Computed values

crystal	space group	system	method	remark	lattice thermal conductivity at room temperature with a boundary scattering length of 20 nm [W/mK]	lattice thermal conductivity at room temperature with a boundary scattering length of 100 nm [W/mK]	lattice thermal conductivity at room temperature with a boundary scattering length of 1000 nm [W/mK]
4H-SiC	P63mc	B on C's site, 4H polytype, quasi-cubic (k) C site, neutral, 1 unpaired electron, 1e20 defects/cm³, averaged over directions	PBEsol (partly with r2SCAN force constants) + T-matrix and Boltzmann transport	the same calculation in r2SCAN missed its lab check; leaves out scattering by the defect's spin or reorientation; rough, as its electronic state depends on the k-points; the force constants are rough; sensitive to a small gap between the defect's levels	26.3	60.6	121